Formula, Symmetry, System, Functional, Remark, Result
Nb4Pt, C2/m, -, PET-OMat-S (machine-learned potential), -, average volume per atom 18 Å^3/atom
Ti2VSn2S10, C2/m, -, HSE06+D3(BJ), -, magnetic moment per atom 0.1 μB/atom
NiSn4, "P4/nbm, #125", -, PBEsol+DMFT, -, largest local d moment surviving at long times in the paramagnet 0.040 Bohr magnetons; maximum instantaneous local moment of a d shell 0.956 Bohr magnetons; quasiparticle mass enhancement 1.074
CuPd2Sn, "P4/mmm, #123", "neutral Cu antisite on the Sn site, 32-atom simulation cell", r2SCAN, "doubtful: the average over energy may be far from the value at the Fermi level itself, and can even change the other way", DOS within ~0.4 eV of EF 0.325 states/eV per atom
CoCu2RuTi4 (1 1 0) surface, "P4mm, #99", 8.6-Å-thick slab, r2SCAN, doubtful, DOS within ~0.2 eV of EF 0.780 states/eV per atom; spin polarization around the Fermi energy -0.91 %; largest local magnetic moment (spin contribution) 1.558 Bohr magnetons
Ir3Rh, "Fmmm, #69", -, MACE-MPA-0 (machine-learned potential), -, second-order elastic constant C44 246.3 GPa; Poisson's ratio from the Hill-averaged bulk and shear moduli 0.276; polycrystalline longitudinal sound velocity 5.914 km s⁻¹; transverse wave speed cT in a polycrystalline solid 3.289 km s⁻¹; Debye characteristic temperature from elastic data 449.6 K
molybdenum triiodide, "Pmmn, #59", "Se substituting for I (site 2 of 4), on 1 of 24 sublattice sites", LDA, -, computed largest gap near EF 0.279 eV; computed energy gap between occupied and unoccupied states 0.279 eV
AlAs5B2Ga2, "R3m, #160", -, PBEsol, -, E_f 0.0 eV atom⁻¹